{"formula": "Ca2IrNi4Sb3", "sg": "C222", "case": "Ag substituting for Ni (site 3 of 3), 1 in 12", "xc": "r2SCAN", "lattice constant a [Å]": 5.949, "lattice constant b [Å]": 5.895, "lattice constant c [Å]": 10.68, "mean distance from the doped site to its 5 nearest neighbours [Å]": 2.739, "change in volume per atom [%]": 1.687}
{"formula": "tetragonal CuRh4Zr5(110) slab", "sg": "P4/mmm", "case": "7.0 Å thick", "xc": "HSE06", "work function [eV]": 3.86}
{"formula": "cubic FeMn7", "sg": "Fm-3m", "case": "substitutional vanadium impurity at the manganese site (next to 12 Mn), 1-in-28 replacement", "xc": "r2SCAN", "remark": "doubtful", "density of states within about 0.4 eV of the Fermi level [states/eV per atom]": 0.819}
{"formula": "monoclinic Ca2LiO6Ru", "sg": "P21/c", "xc": "HSE06", "density of states within about 0.4 eV of the Fermi level [states/eV per atom]": 0.018, "largest spin moment on one atom [μB]": 0.575}
{"formula": "tetragonal Mn8Si(110) slab", "sg": "I4/mmm", "case": "10.4 Å thick", "xc": "PBEsol+DMFT", "largest lasting moment of a d shell in the paramagnet [μB]": 2.897, "largest instantaneous moment of a d shell [μB]": 3.239}
{"formula": "monoclinic ordered Hg0.25Zn0.75Se0.125S0.875", "sg": "Cm", "case": "near pair", "xc": "HSE06", "lattice constant a [Å]": 12.94, "lattice constant b [Å]": 15.70, "lattice constant c [Å]": 9.409, "shortest distance between the two Se atoms [Å]": 3.899}
{"formula": "tetragonal In4PdY5(101) slab", "sg": "P4/mmm", "case": "10.3 Å thick", "xc": "HSEsol", "work function [eV]": 3.56}
{"formula": "monoclinic ordered CdS0.2Te0.6Se0.2", "sg": "Cm", "xc": "PET-MAD-S 1.6 (machine-learned potential)", "remark": "doubtful: the cell and its end members may not have kept one structure", "energy of mixing from Cd5STe4 and Cd5SSe4 in the C2/m structure [meV/atom]": 8.897}
{"formula": "monoclinic Ga2HgSe2", "sg": "C2/m", "xc": "PET-MAD-S 1.6 (machine-learned potential)", "shear modulus (Hill average) [GPa]": 12.03, "Young's modulus (Hill average) [GPa]": 30.35, "Poisson's ratio (Hill average)": 0.261, "longitudinal speed of sound in a polycrystal [km/s]": 2.477, "transverse speed of sound in a polycrystal [km/s]": 1.408, "elastic Debye temperature [K]": 154.9}
{"formula": "tetragonal HfNi2Si2", "sg": "I4/mmm", "case": "substitutional gallium impurity at the nickel site (GaNi), 1-in-10 replacement", "xc": "BLYP", "density of states within about 0.4 eV of the Fermi level [states/eV per atom]": 0.434}
{"formula": "lithium niobite (LiNbO2)", "case": "substitutional antimony impurity at the lithium site (SbLi), 1-in-8 replacement", "xc": "LDA", "net spin moment of the cell [μB]": 1.999, "largest spin moment on one atom [μB]": 0.496}
{"formula": "Zr7C3N4", "sg": "C2/m", "case": "S substituting for N (site 1 of 2), 1 in 12", "xc": "LDA", "density of states within about 0.4 eV of the Fermi level [states/eV per atom]": 0.268}